{"formula": "Sc2BiSbSe4Te2", "case": "sheet, +1% biaxial strain in its plane", "xc": "r²SCAN", "direction-averaged hole mass mh (harmonic mean) [m_e]": 0.420}